alpha-Al2O3 [R-3c], interstitial Ir, charge +2, spin 1/2, about Ci symmetry, nucleus: Al with 6 O at 1.81 to 2.09 Å, 2.87 Å from the atom with the most spin, mean of 2 alike; r2SCAN on HSE06 geometries; quadrupole coupling eQVzz/h of ²⁷Al 2.77 MHz; net spin on the atom (in its Voronoi cell) -0.001 electrons
the reaction Al(CH3CH(CH2)CH3)* → Al* + CH3CH(CH2)CH3* on Al/Ru-terminated RuAl(110); r2SCAN+rVV10//rev-vdW-DF2 (remark: this method puts whole depositions too far uphill; the slab's lower magnetic state isn't used); reaction energy (each species adsorbed separately) 0.02 eV
amorphous Ga-Zn oxide (Ga:Zn = 1:5), Ga atom (with a share of the trapped electrons; neighbours O at 1.93, 1.96 and 2.03 Å; nearest metal Zn at 2.43 Å; 2.77 Å from the defect) at interstitial H (charge -1; as a hydroxyl; nearest metals Zn at 2.4 Å, Zn at 2.6 Å, Zn at 2.7 Å, Zn at 2.7 Å and Zn at 2.7 Å); LAK on r2SCAN geometries (remark: such values missed their lab check; a learned potential made the glass; metals trap two of the electrons, and in HSE06 such forms are almost never as stable as charge +1; includes a lasting rearrangement of the glass); quadrupole coupling C_Q of ⁷¹Ga -30.0 MHz; field-gradient asymmetry η 0.64
rutile TiO2 [P42/mnm], Ga(Ti)-V(O) pair, charge 0, spin 1/2, about C1 symmetry, nucleus: Ti with 6 O at 1.84 to 2.06 Å, 2.82 Å from the atom with the most spin; PBEsol on HSE06 geometries (remark: the defect's images may have set the spin's place); net spin on the atom (in its Voronoi cell) 0.117 electrons
clean Ni(111) surface, surface Ni atom (bonded to 9 Ni, and to Mo of the adsorbate; level with the adsorbate-free surface's top heavy atom) beside the adsorbed product of the step MoO2Cl2 → MoO2Cl* + Cl*, coverage 1.20 per nm²; r2SCAN ΔSCF on r2SCAN+rVV10 geometries (remark: its lab check passed, but had no case like this; its calibration, in a metal, may not carry over; the product may have lower forms; about the mean of a spin-split line); core-level Ni 2p3/2 binding energy (from the Fermi level, calibrated to one measured line) 852.62 eV
Al1 Os1 [Pm-3m], vacancy-mediated Au diffusion, on Os's site, paired with a vacancy of Os; r2SCAN; Bader charge of Au (at the transition state) -1.60 e; magnetic moment of Au (at the transition state) 0 μB; relaxation volume (at the transition state) 5.6 Å³; shortest Au-Al distance (at the transition state) 2.67 Å; shortest Au-Os distance (at the transition state) 2.92 Å
P-4m2 Si3Ge with 3.8×10²⁰ Tl atoms/cm³ occupying 3.12% of the Ge positions, ordered alloy, periodic array of neutral dopants, at the undoped r2SCAN lattice, no spin-orbit coupling; HSE06 on r2SCAN geometries (remark: this method missed its lab check); computed change in the band gap on doping (between the host-like band edges) -0.180 eV
clean TiN(100) slab, C atom (bonded to H, 2 C and Ru; one of 5 alike) of intact adsorbed RuCpEt(CO)2, coverage 0.86 per nm²; r2SCAN+rVV10; bond length C-H 1.08 Å; bond length C-C 1.42 Å; bond length C-Ru 2.31 Å; height above the adsorbate-free surface's top heavy atom 4.6 Å
cubic diamond (C), B(i) defect, net spin 0 μB at charge +1 and 1 μB at charge 0, in a metastable form at charge +1; DD-r2SCAN (remark: such values missed their lab check); vertical emission energy if radiative (electron capture at charge +1) 4.28 eV; vertical photoionization energy (electron release from charge 0) 4.53 eV; vertical emission energy if radiative (hole capture at charge 0) 1.05 eV; vertical photoionization energy (hole release from charge +1) 1.30 eV
otherwise H-terminated Si(110), reaction Ge2H5* + H* → GeH2* + GeH4(g) (elimination from an adsorbed fragment; the group's GeH3 leaves with the other site's H, and its Ge atom bonds to that site) at two bonded surface atoms (Ge-Ge2H5 and Ge-H), 1.25 nm² cell; transition-state theory on RPBE//r2SCAN+rVV10 (remark: not checked against measurements; the saddle may be that of another motion; this method's largest rise lies between other states); log10 of the rate constant of crossing the barrier in s⁻¹ (400 °C) 0.7; log10 of the rate constant of crossing the barrier in s⁻¹ (600 °C) 3.9; log10 of the rate constant of crossing the barrier in s⁻¹ (800 °C) 5.9; log10 of the rate constant of crossing the barrier in s⁻¹ (1000 °C) 7.3
Si0.75Ge0.25 grown pseudomorphically on Si(001), Si atom (bonded to 3 Si at 2.35 to 2.40 Å; 2.1 Å from the defect's centre; 7.6 Å into the Si from the other interface) at a Si vacancy (charge -1; spin moment 1 μB; 7.5 Å into the Si from the interface) in a stack; HSE06 (remark: one small model of the interface); intrinsic-atomic-orbital (IAO) charge of Si (ground state) -0.15 e
wurtzite AlN [P63mc], Y on Al's site next to a vacancy of N, in its lowest form at each charge; r2SCAN (remark: the spin is unsure; not checked against measurements); relaxation volume (charge -1, Fermi level at the valence band top) 11.5 Å³; relaxation volume (charge -1, Fermi level at the conduction band bottom) 4.7 Å³; slope of the formation energy with tensile biaxial strain in the (001) plane (charge -1, Fermi level at the valence band top) -361 meV/%; slope of the formation energy with tensile strain under uniaxial stress along [100] (charge -1, Fermi level at the valence band top, minimum over orientations) -155 meV/%; slope of the formation energy with tensile strain under uniaxial stress along [100] (charge -1, Fermi level at the valence band top, maximum over orientations) -116 meV/%
C1 Zr1 [Fm-3m], W(Zr) defect; optB86b-vdW on r2SCAN geometries (remark: not checked against measurements); solution energy (against bulk W and bulk Zr) 1.69 eV
hexagonal La2O3, F(O)-Si(La) pair, charge +2, on the O site with 6 La at 2.73 Å, atom: O with 1 Si at 1.65 Å and 3 La at 2.65 to 2.85 Å, 1.7 Å from the defect; r2SCAN ΔSCF (remark: such values missed their lab check); core-level O 1s binding-energy shift (relative to the same site in the perfect crystal) 1.31 eV; core-level O 1s binding-energy shift (relative to the mean over O's sites in the perfect crystal) 1.44 eV; initial-state part of the O 1s shift (relative to the same site in the perfect crystal) 0.71 eV; final-state (screening) part of the O 1s shift (relative to the same site in the perfect crystal) 0.60 eV
C1 Mo1 [P-6m2], In solute, rich limits set by the pure elements or spontaneous vacancies, ignoring other compounds; PBEsol on r2SCAN geometries (remark: not checked against measurements); equilibrium activation energy of diffusion as an interstitial, from its most stable site (Mo-rich) 8.97 eV; equilibrium activation energy of diffusion as an interstitial, from its most stable site (C-rich) 9.42 eV
the gas-phase oxidative addition W(CO)5 + H2S → WH(SH)(CO)5; CCSD(T)//ωB97X-D3(BJ) (remark: the same calculation in ωB97M-V missed its lab check on activation energies; its basis overbinds saddles with such heavy atoms, so the barrier is probably too low); activation enthalpy at 298 K (from separated reactants, singlet path) -31.3 kJ/mol
(101) face of alpha-cristobalite SiO2 carrying 4.9 hydroxyls per square nanometre as single silanols, O atom (in C10H10O3Y; bonded to 2 O) of the adsorbed product of the step O-Y(C5H5)2* + O3 → O-Y(C5H5)(C5H5O3)* (earlier: YCp3 binds at O-H and loses Cp as CpH), coverage 0.61 per nm²; HSE06 ΔSCF on r2SCAN+rVV10 geometries (remark: not checked against measurements; the product may have lower forms; less sure, as electrons probably drifted into a level that the hole pulls down); core-level O 1s binding-energy shift (relative to O bonded to 2 O in gaseous O3) -7.39 eV
ordered Hf0.5Zr0.5O2 [Pc], N(O)-Sr(Hf) pair, polar orthorhombic phase, Hf and Zr in alternate (001) planes, charge +2, spin 1/2, on the O site with 2 Hf and 1 Zr at a mean 2.11 Å, about C1 symmetry, nucleus: O with 1 N at 1.32 Å, 1 Hf at 2.17 Å, 1 Zr at 2.44 Å and 1 Sr at 2.49 Å, 1.32 Å from the atom with the most spin; HSE06; net p spin on the atom (in its PAW sphere) 0.136 electrons
bare Ru(0001), band of the antisymmetric C-H stretch of CH3 bonded to N (the 2nd highest in wavenumber of 3 such; 7 modes per cell) at the reacting site after the step Ta(NMe2)5 → Ta(NMe2)4* + NMe2*, 1.0 nm² cell; rev-vdW-DF2 (remark: not checked against measurements; the product may have lower forms); infrared intensity (per cell, field normal to the surface) 26 km/mol
IrAl [Pm-3m], Hf on Al's site; r2SCAN; Bader charge of Hf 1.81 e; magnetic moment of Hf 0 μB; relaxation volume 9.5 Å³; shortest Hf-Ir distance 2.66 Å; shortest Hf-Al distance 3.02 Å
HfSiO4 [I41/amd], F on O's site next to N on O's site, charge +1, spin 1/2, about Cs symmetry, nucleus: Hf with 6 O at 2.03 to 2.23 Å, 1 N at 2.28 Å and 1 F at 2.31 Å, 2.28 Å from the atom with the most spin; DD-PBE0 on HSE06 geometries (remark: the isotropic part lacks core polarization); isotropic ¹⁷⁷Hf hyperfine coupling a -16.8 MHz; axial ¹⁷⁷Hf hyperfine coupling b (A∥ = a + 2b) -0.75 MHz
3C-SiC, Si(i) defect, 3C polytype, charge +3, spin 1/2, about C3v symmetry, nucleus: Si with 4 C at 1.82 to 1.83 Å and 6 Si at 2.38 to 2.40 Å, part of the defect and with the most spin; HSE06 (remark: the cell is far too small for this state; the isotropic part lacks core polarization); principal ²⁹Si hyperfine value (smallest in size) -0.23 MHz; principal ²⁹Si hyperfine value (middle in size) -0.23 MHz; principal ²⁹Si hyperfine value (largest in size) -7.24 MHz
gas-phase reaction between Ti(N(CH3)2)4 and SiH(CH3)3 that forms TiH(N(CH3)2)3 and Si(CH3)3(N(CH3)2); transition-state theory with Eckart tunneling on ωB97M-V//ωB97X-D3(BJ) (remark: not checked against measurements; a lower saddle may exist); log10 of the rate constant in cm³ molecule⁻¹ s⁻¹ (100 °C, high-pressure limit) -27.2; log10 of the rate constant in cm³ molecule⁻¹ s⁻¹ (200 °C, high-pressure limit) -25.0; log10 of the rate constant in cm³ molecule⁻¹ s⁻¹ (300 °C, high-pressure limit) -23.5; log10 of the rate constant in cm³ molecule⁻¹ s⁻¹ (400 °C, high-pressure limit) -22.5
gas-phase dissociative ionization e⁻ + Ge(OH)(iPr-amd) → Ge(iPr-amd)⁺ + OH + 2 e⁻, iPr-amd: N,N'-diisopropylacetamidinato; ωB97M-V//ωB97X-D3(BJ) (remark: not checked against measurements); thermochemical threshold energy at 0 K 9.61 eV